Within r2SCAN+rVV10, a free-standing (10-10) film of 12 cation layers cut from α (corundum, R-3c) Al2O3 (indexed on a 4.8 × 4.8 × 13.0 Å cell, with 6 H2O taken up on each face per 62 Å² cell) (remark: not checked against measurements) is found to have an E_rel (refs. bulk R3̄c α phase and free H₂O, 0 K) of -52.0 meV per cation.